compound, symmetry, system, theory, result
Co2Pd3PtNi2, Amm2, -, DFT (PBEsol), average DOS within approximately ±0.4 eV of the Fermi level 1.332 states/eV per atom; spin polarisation of the electronic states near the Fermi level -59.94 %; largest atomic spin magnetic moment 1.908 μB; alloy formation enthalpy from the Cmmm parent compounds CoPt2Ni and CoPd2Ni -5.469 meV/atom
Ga3AlN3As, P3m1, -, r2SCAN meta-GGA, average DOS within approximately ±0.4 eV of the Fermi level 0.086 states/eV per atom
anti-CdI2-type dititanium oxide, -, -, PBE+U, average DOS within approximately ±0.4 eV of the Fermi level 0.387 states/eV per atom
Ge5C, P3m1, "neutral H interstitial, 24-atom cell", DFT (PBEsol), average DOS within approximately ±0.4 eV of the Fermi level 0.158 states/eV per atom
ScTaInC, P-6m2, -, RPBE, average DOS within approximately ±0.4 eV of the Fermi level 0.371 states/eV per atom
CoPt2NiAl4, Amm2, "neutral Co vacancy, +1.5% biaxial strain in the (001) plane of the ordered structure, 32-atom supercell", r2SCAN meta-GGA, average DOS within approximately ±0.4 eV of the Fermi level 0.343 states/eV per atom; spin polarisation of the electronic states near the Fermi level -9.88 %; total magnetization of the cell 4.168 μB; largest atomic spin magnetic moment 1.387 μB
SnGe3, Cm, -, r2SCAN meta-GGA, average DOS within approximately ±0.4 eV of the Fermi level 0.069 states/eV per atom
GaAl5As6, C2/m, "neutral Ga antisite on the Al site (site 3 of 3), supercell of 36 atoms", r2SCAN meta-GGA, average DOS within approximately ±0.4 eV of the Fermi level 0.239 states/eV per atom